Calculated properties

formula & symmetry & system & method & near-Fermi-level density of states (DOS, window half-width ≈ 0.4 eV) [states/eV per atom] & largest on-site spin moment [μB] \\
\hline
CaPd7 & Fm-3m & Co substituting for Pd (next to 12 Pd), 1 in 28 & PBEsol & 1.107 & 2.175 \\